| formula | case | theory | remark | result |
|---|---|---|---|---|
| non-crystalline Ga-Zn oxide of metal composition Ga:Zn = 1:5 | O atom (of a hydroxyl; neighbours Zn at 1.92 Å (which has 4 O), Zn at 2.07 Å (4 O), Zn at 2.09 Å (4 O); H at 0.997 Å; 1.0 Å from the defect) at interstitial H (charge +1; as a hydroxyl; nearest metals Zn at 2.3 Å, Zn at 2.4 Å, Zn at 2.5 Å, Zn at 2.7 Å and Zn at 3.0 Å), spectrum broadened by 1 eV, photon energies calibrated using the experimental ZnO peak | r²SCAN with half a core hole | not checked against measurements; a learned potential made the glass | peak cross-section of the O K-edge absorption (the only peak) 1.36 Mb |
| amorphous In-Ga-Zn oxide (In:Ga:Zn = 1:3:6) | O atom (neighbours Ga at 1.82 Å (which has 4 O), Zn at 1.93 Å (4 O), Zn at 1.93 Å (5 O)), defect-free, quenched sample 6, 1 eV broadening, energy scale calibrated to ZnO's measured peak | r²SCAN with half a core hole | not checked against measurements; a learned potential made the glass | peak cross-section of the O K-edge absorption (1st of 4 peaks) 1.16 Mb; peak cross-section of the O K-edge absorption (2nd of 4 peaks) 0.72 Mb; peak cross-section of the O K-edge absorption (3rd of 4 peaks) 0.59 Mb; peak cross-section of the O K-edge absorption (4th of 4 peaks) 0.47 Mb |
| non-crystalline In-Zn oxide of metal composition In:Zn = 5:1 | O atom (neighbours In at 2.14 Å (which has 6 O), In at 2.15 Å (7 O), In at 2.19 Å (6 O), In at 2.26 Å (5 O)), defect-free, melt-quenched sample 6, broadened by 1 eV, energy scale aligned to the experimental peak of ZnO | r²SCAN with a full core hole | not checked against measurements; a learned potential made the glass | peak cross-section of the O K-edge absorption (1st of 2 peaks) 1.22 Mb; peak cross-section of the O K-edge absorption (2nd of 2 peaks) 0.95 Mb |
| amorphous mixed oxide of indium, gallium and zinc in the atomic proportions 4:2:3 | O atom (neighbours Ga at 1.92 Å (which has 4 O), Zn at 1.94 Å (4 O), Ga at 1.98 Å (5 O), In at 2.63 Å (5 O); 3.35 Å from the defect) at an O vacancy (charge 0; the missing O was bonded to 2 In and 1 Ga; nearest metals Ga at 1.4 Å, In at 1.8 Å, In at 2.3 Å, Zn at 2.7 Å and Zn at 3.4 Å), spectrum broadened by 1 eV, photon energies calibrated using the experimental ZnO peak | r²SCAN with half a core hole | not checked against measurements; a learned potential made the glass | peak cross-section of the O K-edge absorption (1st of 2 peaks) 1.17 Mb; peak cross-section of the O K-edge absorption (2nd of 2 peaks) 1.01 Mb |
| non-crystalline In-Zn oxide of metal composition In:Zn = 1:3 | O atom (neighbours Zn at 1.91 Å (which has 4 O), Zn at 1.91 Å (4 O), In at 2.05 Å (6 O)), defect-free, melt-quenched sample 6, broadened by 1 eV, energy scale aligned to the experimental peak of ZnO | r²SCAN with half a core hole | not checked against measurements; a learned potential made the glass | peak cross-section of the O K-edge absorption (1st of 2 peaks) 0.68 Mb; peak cross-section of the O K-edge absorption (2nd of 2 peaks) 1.03 Mb |
| non-crystalline In-Zn oxide of metal composition In:Zn = 1:2 | O atom (neighbours Zn at 1.97 Å (which has 4 O), Zn at 1.99 Å (4 O), In at 2.11 Å (5 O), In at 2.23 Å (6 O)), defect-free, melt-quenched sample 6, broadened by 1 eV, energy scale aligned to the experimental peak of ZnO | LAK with a full core hole on r²SCAN geometries | not checked against measurements; a learned potential made the glass | peak cross-section of the O K-edge absorption (1st of 4 peaks) 0.90 Mb; peak cross-section of the O K-edge absorption (2nd of 4 peaks) 0.94 Mb; peak cross-section of the O K-edge absorption (3rd of 4 peaks) 0.73 Mb; peak cross-section of the O K-edge absorption (4th of 4 peaks) 0.45 Mb |
| amorphous mixed oxide of indium, gallium and zinc in the atomic proportions 2:1:1 | O atom (neighbours Ga at 1.80 Å (which has 4 O), Zn at 2.07 Å (5 O), In at 2.12 Å (5 O)), defect-free, melt-quenched sample 6, broadened by 1 eV, energy scale aligned to the experimental peak of ZnO | r²SCAN with a full core hole | not checked against measurements; a learned potential made the glass | peak cross-section of the O K-edge absorption (1st of 2 peaks) 1.23 Mb; peak cross-section of the O K-edge absorption (2nd of 2 peaks) 0.74 Mb |
| amorphous mixed oxide of indium, gallium and zinc in the atomic proportions 1:1:4 | O atom (neighbours Ga at 1.84 Å (which has 4 O), Ga at 1.88 Å (5 O), Zn at 2.02 Å (5 O), Zn at 2.25 Å (5 O)), defect-free, melt-quenched sample 6, broadened by 1 eV, energy scale aligned to the experimental peak of ZnO | LAK with a full core hole on r²SCAN geometries | not checked against measurements; a learned potential made the glass | peak cross-section of the O K-edge absorption (1st of 2 peaks) 0.95 Mb; peak cross-section of the O K-edge absorption (2nd of 2 peaks) 0.77 Mb |
| reduced-density amorphous InGaZnO4 (ρ = 5.24 g cm⁻³) | O atom (neighbours Ga at 1.84 Å (which has 4 O), Ga at 1.97 Å (5 O), Zn at 2.03 Å (5 O), In at 2.64 Å (5 O); 2.25 Å from the defect) at an O vacancy (charge +2; the missing O was bonded to 1 In and 2 Ga; nearest metals Ga at 2.0 Å, In at 2.6 Å, Zn at 2.8 Å, Ga at 2.8 Å and Ga at 3.2 Å), spectrum broadened by 1 eV, photon energies calibrated using the experimental ZnO peak | r²SCAN with half a core hole | not checked against measurements; a learned potential made the glass; includes a lasting rearrangement of the glass | peak cross-section of the O K-edge absorption (1st of 3 peaks) 1.06 Mb; peak cross-section of the O K-edge absorption (2nd of 3 peaks) 0.80 Mb; peak cross-section of the O K-edge absorption (3rd of 3 peaks) 1.07 Mb |
| amorphous In-Ga oxide (In:Ga = 1:5) | O atom (neighbours Ga at 1.90 Å (which has 4 O), Ga at 1.93 Å (4 O), Ga at 1.97 Å (4 O); 1.5 Å from the defect) at an O vacancy (charge +2; the missing O was bonded to 3 Ga; nearest metals Ga at 1.4 Å, Ga at 2.2 Å, Ga at 2.4 Å, Ga at 3.4 Å and Ga at 3.5 Å), 1 eV broadening, energy scale calibrated to ZnO's measured peak | r²SCAN with half a core hole | not checked against measurements; a learned potential made the glass; the structure isn't a minimum in HSE06; includes a lasting rearrangement of the glass | peak cross-section of the O K-edge absorption (1st of 2 peaks) 1.35 Mb; peak cross-section of the O K-edge absorption (2nd of 2 peaks) 0.44 Mb |
| non-crystalline Ga-Zn oxide of metal composition Ga:Zn = 1:1 | O atom (of a hydroxyl; neighbours Ga at 1.89 Å (which has 4 O), Ga at 2.15 Å (5 O); H at 0.999 Å; 1.0 Å from the defect) at interstitial H (charge +1; as a hydroxyl; nearest metals Ga at 2.4 Å, Zn at 2.6 Å, Zn at 2.6 Å, Ga at 2.6 Å and Zn at 2.7 Å), spectrum broadened by 1 eV, photon energies calibrated using the experimental ZnO peak | r²SCAN with a full core hole | not checked against measurements; a learned potential made the glass | peak cross-section of the O K-edge absorption (1st of 2 peaks) 0.82 Mb; peak cross-section of the O K-edge absorption (2nd of 2 peaks) 1.46 Mb |
| am-Ga2O3 | O atom (neighbours Ga at 1.87 Å (which has 4 O), Ga at 1.97 Å (5 O), Ga at 1.99 Å (5 O)), defect-free, melt-quenched sample 1, broadened by 1 eV, energy scale aligned to the experimental peak of ZnO | r²SCAN with half a core hole | not checked against measurements; a learned potential made the glass | peak cross-section of the O K-edge absorption (1st of 3 peaks) 1.18 Mb; peak cross-section of the O K-edge absorption (2nd of 3 peaks) 0.75 Mb; peak cross-section of the O K-edge absorption (3rd of 3 peaks) 1.06 Mb |
| amorphous mixed oxide of indium, gallium and zinc in the atomic proportions 1:1:2 | O atom (neighbours Ga at 1.88 Å (which has 4 O), Zn at 1.94 Å (4 O), Zn at 2.03 Å (5 O), In at 2.26 Å (5 O)), defect-free, melt-quenched sample 6, broadened by 1 eV, energy scale aligned to the experimental peak of ZnO | r²SCAN with a full core hole | not checked against measurements; a learned potential made the glass | peak cross-section of the O K-edge absorption (1st of 4 peaks) 1.06 Mb; peak cross-section of the O K-edge absorption (2nd of 4 peaks) 0.88 Mb; peak cross-section of the O K-edge absorption (3rd of 4 peaks) 0.89 Mb; peak cross-section of the O K-edge absorption (4th of 4 peaks) 0.58 Mb |
| amorphous mixed oxide of indium, gallium and zinc in the atomic proportions 2:3:1 | O atom (neighbours Ga at 1.83 Å (which has 4 O), Ga at 1.91 Å (5 O), Zn at 1.91 Å (4 O); 1.79 Å from the defect) at an O vacancy (charge +2; the missing O was bonded to 1 In, 1 Ga and 1 Zn; nearest metals Zn at 1.7 Å, Ga at 1.9 Å, In at 2.3 Å, Ga at 3.5 Å and Ga at 3.8 Å), spectrum broadened by 1 eV, photon energies calibrated using the experimental ZnO peak | r²SCAN with a full core hole | not checked against measurements; a learned potential made the glass | peak cross-section of the O K-edge absorption (1st of 2 peaks) 1.30 Mb; peak cross-section of the O K-edge absorption (2nd of 2 peaks) 0.69 Mb |
| amorphous mixed oxide of indium, gallium and zinc in the atomic proportions 10:1:1 | O atom (neighbours In at 2.07 Å (which has 5 O), In at 2.19 Å (5 O), In at 2.19 Å (6 O)), defect-free, melt-quenched sample 5, broadened by 1 eV, energy scale aligned to the experimental peak of ZnO | LAK with a full core hole on r²SCAN geometries | not checked against measurements; a learned potential made the glass | peak cross-section of the O K-edge absorption (1st of 4 peaks) 1.10 Mb; peak cross-section of the O K-edge absorption (2nd of 4 peaks) 0.59 Mb; peak cross-section of the O K-edge absorption (3rd of 4 peaks) 0.78 Mb; peak cross-section of the O K-edge absorption (4th of 4 peaks) 0.38 Mb |
| amorphous In-Ga-Zn oxide (In:Ga:Zn = 5:1:6) | O atom (neighbours Zn at 1.96 Å (which has 4 O), Zn at 1.98 Å (4 O), Zn at 2.01 Å (5 O), In at 2.13 Å (5 O)), defect-free, quenched sample 6, 1 eV broadening, energy scale calibrated to ZnO's measured peak | LAK with a full core hole on r²SCAN geometries | not checked against measurements; a learned potential made the glass | peak cross-section of the O K-edge absorption (1st of 2 peaks) 1.00 Mb; peak cross-section of the O K-edge absorption (2nd of 2 peaks) 1.04 Mb |